KLiTa2O6 [R32], at 8 GPa by HSE06@PBE => theoretical band gap 4.54 eV